Simulation summary

We ran PBEsol on molybdenum replacing titanium in tetragonal SnAlTi<sub>2</sub> (P4/mmm, tetragonal) (1 in 16) (remark: doubtful) and found that its substitution energy is 0.97 eV.
We ran r2SCAN on the (10-10) facet of hexagonal CuNi (P6<sub>3</sub>/mmc, hexagonal) (8.6 Å film) (remark: doubtful) and found that its surface energy is 1.89 J/m².
We ran r2SCAN on neutral gallium on the phosphorus site in rhombohedral Al<sub>2</sub>Ga<sub>4</sub>PAs<sub>5</sub> (R3, rhombohedral) (48-atom cell, from the pure elements) and found that its defect formation energy is 2.61 eV.
When manganese replacing iron (site 2 of 2) in 6H-FeBaO<sub>3</sub> (1 in 6) is calculated with HSE06 (remark: doubtful: it includes the strain energy of another functional's geometry), the substitution energy is -2.00 eV.
We ran PBEsol on Mn substituting for Fe in ZrFe4Au (F-43m) (1 in 16) and found that its density of states within about 0.4 eV of the Fermi level is 0.958 states/eV per atom, its spin polarisation near the Fermi level is -30.13 %, its net spin moment of the cell is 29.63 μB and its largest spin moment on one atom is 2.030 μB.
We ran PET-OMAD-S (machine-learned potential) on TiMoAlC (P63mc) and found that its volume is 13.2 Å³ per atom.
We ran HSE12s on tetragonal Ru<sub>2</sub>LaGe<sub>2</sub> (I4/mmm, tetragonal) and found that its density of states within about 0.2 eV of the Fermi level is 0.340 states/eV per atom.
We ran r2SCAN on the (010) facet of orthorhombic WYO<sub>4</sub> (Cmmm, orthorhombic) (10.3 Å film) and found that its density of states within about 0.2 eV of the Fermi level is 0.443 states/eV per atom.
We ran WC on the (101) facet of tetragonal NiPtTa<sub>4</sub> (P4/mcc, tetragonal) (3.9 Å film) and found that its density of states within about 0.2 eV of the Fermi level is 1.196 states/eV per atom.
We ran r2SCAN+SOC on the (110) facet of tetragonal Zn<sub>2</sub>PdY<sub>3</sub> (P4/mmm, tetragonal) (9.9 Å film) and found that its surface energy is 1.16 J/m².
When orthorhombic Nb<sub>2</sub>TaZn<sub>3</sub>F<sub>18</sub> (Immm, orthorhombic) is calculated with r2SCAN, the energy of formation is -2.93 eV per atom.
We ran r2SCAN on Pt substituting for Ni (5-fold site) in ScNi2Ge3 (Fmmm) (1 in 8) and found that its density of states within about 0.4 eV of the Fermi level is 0.483 states/eV per atom.